First-principles data

According to r²SCAN, Ti₅Al₂CN₂ (space group R3m) has a volume of 12.6 Å³/atom.

According to r2SCAN+rVV10, Si₄SeS₃ (space group P1̄) has a bulk modulus of 28 GPa.

At the Meep, on r2SCAN with the gap of HSE06 level, Li2Er2B2SeO10 (space group P21/c) shows a wire-grid extinction ratio at 193 nm of 4.7 dB and a wire-grid transmittance at 193 nm of 72 %.

At the r²SCAN level, Ca4LaTe5 (space group I4/mmm) shows a volume of 32.9 Å³/atom.

According to r²SCAN, Sc4InN3 (space group P63/mmc) has a net moment of 0.00 μB/atom.

At the Boltzmann equation in r2SCAN+rVV10 level, Ca₄Bi₂O (space group I4/mmm) shows a mean width of the phonons, as a share of their frequency, in r2SCAN with dispersion forces at 300 K of 31.3 %.

According to an independent-particle absorption spectrum (r2SCAN+D4, shifted to HSE06's gap), epsilon-Ag₂V₄O₁₁ (gap: HSE06, wavelength: 589, thickness: 500) has a computed height of the onset of absorption above the band gap of 0.21 eV, a refractive index at 589 nm of 2.80 and a birefringence at 589 nm of 0.087.

At the DD-r2SCANH with spin-orbit coupling level, Ba₂Mg₃H₁₀ (space group C2/m) shows a computed band gap of 5.08 eV.

According to r²SCAN, RbCuMnS2 (space group I-4m2) has a density of 4.15 g/cm³, an energy above competing phases of -14 meV/atom and a cohesive energy of 3.80 eV/atom.

According to r2SCAN+rVV10, La3SbO (space group Pm-3m) has a net moment of 0.00 μB/atom.

At the r²SCAN level, GaSiO3 (space group P-31m) shows a volume of 11.4 Å³/atom.

At the anisotropic Eliashberg theory in PBEsol level, TaVC₂ (space group R3̄m) shows a superconducting temperature by anisotropic Eliashberg theory of 9.3 K.